Computed values

Q: What does GGA-PBEsol give for a (110)-oriented surface of tetragonal Cd2SSe [I-42d] (4.2 Å thick film)?
A: The electron affinity χ is 3.85 eV.

Task: estimate the rev-vdW-DF2 result for a two-dimensional crystal of monoclinic ScTaS4 [P2/m] (1 layer thick).
Answer: electron affinity χ 6.10 eV

Q: What does HSE12 give for a (010)-oriented surface of monoclinic Cu2CdIn2Se5 [Cm] (4.1 Å thick film)?
A: The electron affinity χ is 3.60 eV.

Q: What does GGA-PBEsol give for a (11-20)-oriented surface of trigonal Cd3ZnS2Te2 [P3m1] (10.7 Å thick film)?
A: The electron affinity χ is 4.09 eV.

Q: What does r2SCAN meta-GGA give for Ga substituting for In (site 1 of 4) in a sheet of In4Se3S (12.5% Ga)?
A: The electron affinity χ is 4.30 eV.

Task: estimate the HSE06@PBE result for a two-dimensional crystal of rhombohedral Ga2SeS [R3m] (1 layer thick) (remark: doubtful).
Answer: electron affinity χ 3.25 eV

Q: What does HSE06 hybrid DFT give for a (001)-oriented surface of monoclinic K2MoO2S2 [C2/c] (4.1 Å thick film)?
A: The electron affinity χ is 2.70 eV.

Q: What does GGA-PBEsol give for a (10-11)-oriented surface of trigonal SrAl2Ge2O8 [P-3] (11.9 Å thick film)?
A: The electron affinity χ is 4.04 eV.

Q: What does GGA-PBEsol give for the (110) surface of BaSn2O3 [C2/c] (5.0 Å film)?
A: The electron affinity χ is 2.83 eV.

Task: estimate the GGA-PBEsol result for a (11-20)-oriented surface of rhombohedral SnGe4S4Te [R3m] (3.9 Å thick film).
Answer: electron affinity χ 3.88 eV

Q: What does rVV10 give for a (010)-oriented surface of monoclinic HgSbTeI [Cm] (4.2 Å thick film)?
A: The electron affinity χ is 3.64 eV.

Q: What does HSE06@PBE give for a (001)-oriented surface of cubic SnO2 [Fd-3m] (6.7 Å thick film)?
A: The electron affinity χ is 4.84 eV.
In the lab, SnO2 (P42/mnm) shows an electron affinity of 4.9 eV.

Task: estimate the r²SCAN+D3(BJ)-ATM result for a (001)-oriented surface of monoclinic Ca3Ag2F8 [P2/m] (9.6 Å thick film).
Answer: electron affinity χ 3.42 eV

Q: What does GGA-PBEsol give for a (100)-oriented surface of orthorhombic La2TaN3O [Immm] (7.9 Å thick film)?
A: The electron affinity χ is 2.08 eV.

Task: estimate the r2SCAN meta-GGA result for a (010)-oriented surface of monoclinic BeZnTe2 [Cm] (10.3 Å thick film).
Answer: electron affinity χ 3.35 eV

Task: estimate the r²SCAN-L result for a (010)-oriented surface of monoclinic Cs2SiH2F4 [C2/m] (8.8 Å thick film).
Answer: electron affinity χ 1.47 eV